At the r²SCAN+rVV10 level, Ag1 Cu3 In4 Te8 in P1 shows a C45 of 0.1 GPa, a C46 of -0.1 GPa and a C56 of -0.2 GPa.
At the DFT-r2SCAN level, In4 Pt3 Sr2 in P6̄2m shows a C11 of 115 GPa, a C12 of 64.4 GPa, a C13 of 64.5 GPa, a C33 of 98.1 GPa and a C44 of 26.5 GPa.
According to DFT-r2SCAN, Mo3 Nb1 Ta2 in P4/mmm has a C11 of 397 GPa, a C12 of 157 GPa, a C13 of 156 GPa, a C33 of 397 GPa, a C44 of 59.3 GPa and a C66 of 60.1 GPa.
According to DFT-r2SCAN, In3 Mg4 Sn2 in P1̄ has a C24 of -7.2 GPa, a C25 of 0.2 GPa, a C26 of -0.3 GPa, a C34 of 1.6 GPa, a C35 of 0.2 GPa and a C36 of 1.1 GPa.
At the DFT-r2SCAN level, Mo1 Si3 V12 in Pmmm shows a C11 of 329 GPa, a C12 of 143 GPa, a C13 of 148 GPa, a C22 of 336 GPa, a C23 of 141 GPa and a C33 of 329 GPa.
According to DFT-r2SCAN, F4 Sn1 Zn1 in P1̄ has a C11 of 73.0 GPa, a C12 of 21.4 GPa, a C13 of 21.7 GPa, a C22 of 76.2 GPa, a C23 of 17.2 GPa and a C33 of 69.3 GPa.
At the r²SCAN+U level, Ba1 Fe2 O4 in Cmc2₁ shows a C11 of 101 GPa, a C12 of 50.7 GPa, a C13 of 38.4 GPa, a C22 of 140 GPa, a C23 of 70.3 GPa and a C33 of 118 GPa.
At the DFT-r2SCAN level, Mg1 Ni2 Zr2 in P4/mbm shows a C11 of 165 GPa, a C12 of 99.0 GPa, a C13 of 88.4 GPa, a C33 of 176 GPa, a C44 of 51.0 GPa and a C66 of 70.4 GPa.